DFT results

crystal; space group; system; method; result
AgTeF6; Fm-3m; +2.4% biaxial strain in the (111) plane; vdW-DF-cx; "N(E) within ~0.2 eV of E_F 0.167 states/eV per atom; E_strain 1.348 meV/atom; avg. in-plane stress (+ = tension) 0.444 GPa"
InAl2; #12; -; rMS-RPBEl; "N(E) within ~0.2 eV of E_F 0.444 states/eV per atom; Fermi-surface average of v_F 11.27 10⁵ m/s"
Zr2TaNbGe2; #115; -; HSE06 hybrid DFT; "N(E) within ~0.2 eV of E_F 0.292 states/eV per atom; G_Hill 77.94 GPa; Hill Young's modulus E_H 201.7 GPa; elastic stiffness coefficient c11 222.3 GPa; elastic stiffness coefficient c12 186.1 GPa; elastic stiffness coefficient c13 78.64 GPa"
TaMoVCrC2; #99; +2% strain along the [110] axis, no transverse cell relaxation; r2SCAN meta-GGA; "N(E) within ~0.2 eV of E_F 0.508 states/eV per atom; E_strain 8.232 meV/atom; uniaxial normal stress (compression negative) 11.24 GPa"
A15 Nb3Ir; -; -; WC; N(E) within ~0.2 eV of E_F 0.693 states/eV per atom
In3BN2P2; #6; -; r2SCAN meta-GGA; N(E) within ~0.2 eV of E_F 0.061 states/eV per atom
WPt2Al; #123; at the lattice parameters of WRh2Al; PBEsol+SOC; "N(E) within ~0.2 eV of E_F 0.663 states/eV per atom; Fermi-surface average of v_F 3.917 10⁵ m/s"
Ta2Mo3IrAl2; #99; -; DFT (PBEsol); "N(E) within ~0.2 eV of E_F 0.783 states/eV per atom; G_Hill 69.25 GPa; Hill Young's modulus E_H 188.2 GPa; elastic stiffness coefficient c11 269.9 GPa; elastic stiffness coefficient c12 200.7 GPa; elastic stiffness coefficient c13 181.3 GPa"
Au2Zn3; #166; at the lattice parameters of Pd2Zn3; r²SCAN+D3(BJ); N(E) within ~0.2 eV of E_F 0.201 states/eV per atom
SrLaPt2Sb2; #164; -; HSE06 hybrid DFT; N(E) within ~0.2 eV of E_F 0.259 states/eV per atom
VRh; #221; -; DFT (PBEsol); "N(E) within ~0.2 eV of E_F 1.535 states/eV per atom; Fermi-surface average of v_F 2.944 10⁵ m/s; spin polarisation near the Fermi level 50.03 %; largest atomic spin magnetic moment 1.209 Bohr magnetons"
Mo2Pb3Sb; Fmm2; -; HSE06 hybrid DFT; "N(E) within ~0.2 eV of E_F 0.374 states/eV per atom; G_Hill 73.44 GPa; Hill Young's modulus E_H 182.4 GPa; Hill-averaged Poisson ratio 0.242; longitudinal wave velocity of the polycrystalline aggregate 4.257 km/s; polycrystalline shear wave velocity 2.484 km/s"